Simulation summary

Q: What does r²SCAN+SOC give for the (112̄0) facet of AuInZr (P6₃/mmc) (4.8-Å-thick slab) (remark: doubtful: it includes the strain energy of another functional's geometry)?
A: The surface energy γ is 1.31 J/m2.

Task: estimate the DFT-PBEsol result for the (001) surface of PbPo (Fm-3m) (6.6 Å film).
Answer: surface energy γ 0.17 J/m2

Task: estimate the DFT (LDA) result for the (112̄0) facet of Cs₂F₆Pb (P3̄m1) (12.8-Å-thick slab) (remark: doubtful: it includes the strain energy of another functional's geometry).
Answer: surface energy γ 0.29 J/m2

Task: estimate the PET-OMAD-S (machine-learned potential) result for the (100) facet of Mg₂Sn₂Sr (P4/nmm) (7.1-Å-thick slab).
Answer: surface energy γ 0.56 J/m2

Task: estimate the HISS result for the (110) surface of Y5NiAu4 (P4/mmm) (5.0 Å film) (remark: doubtful: it includes the strain energy of another functional's geometry).
Answer: surface energy γ 1.03 J/m2

Task: estimate the AM05 result for the (112̄0) facet of Hg₃Se₂Te₂Zn (R3m) (8.8-Å-thick slab) (remark: doubtful: it includes the strain energy of another functional's geometry).
Answer: surface energy γ 0.14 J/m2

Task: estimate the PET-OMat-S (machine-learned potential) result for the (010) facet of Al₂C₄TaTi (C2/m) (6.2-Å-thick slab).
Answer: surface energy γ 2.39 J/m2

Task: estimate the DFT-HSE06 result for the (112̄0) facet of C₂GeInTi₄ (P6̄m2) (4.6-Å-thick slab) (remark: doubtful: it includes the strain energy of another functional's geometry).
Answer: surface energy γ 2.39 J/m2

Q: What does r²SCAN+rVV10 give for the (101̄0) facet of Al₅Si (P6̄2m) (16.9-Å-thick slab) (remark: doubtful: it includes the strain energy of another functional's geometry)?
A: The surface energy γ is 1.21 J/m2.

Task: estimate the DFT-HSE06 result for the (10-10) surface of Y3Au2Ag3 (P-62m) (19.1 Å film) (remark: doubtful: it includes the strain energy of another functional's geometry).
Answer: surface energy γ 1.36 J/m2

Task: estimate the vdW-DF-cx result for the (001) facet of HfNi₂Si (Pmma) (6.0-Å-thick slab) (remark: doubtful: it includes the strain energy of another functional's geometry).
Answer: surface energy γ 3.06 J/m2

Task: estimate the DFT-r2SCAN result for the (010) facet of Mo₆NbW₃ (P2₁/m) (8.9-Å-thick slab).
Answer: surface energy γ 3.12 J/m2

Task: estimate the r²SCAN+SOC result for the (110) facet of C₆Mo₂Ti₃W (C2/m) (8.6-Å-thick slab) (remark: doubtful: it includes the strain energy of another functional's geometry).
Answer: surface energy γ 2.31 J/m2

Q: What does DFT-r2SCAN give for the (110) facet of CaPt₂Y (Fm3̄m) (9.7-Å-thick slab)?
A: The surface energy γ is 0.99 J/m2.

Q: What does DFT-PBEsol give for the (001) surface of Gd2ZrO5 (Cmcm) (5.4 Å film)?
A: The surface energy γ is 1.30 J/m2.

Task: estimate the DFT-r2SCAN result for the (001) surface of CdAs2 (P41212) (5.1 Å film).
Answer: surface energy γ 0.35 J/m2